triclinic MgCu2P2O8 (P1, No. 1) / r²SCAN / cell parameter a 4.836 Å / lattice parameter b 5.291 Å / lattice parameter c 6.295 Å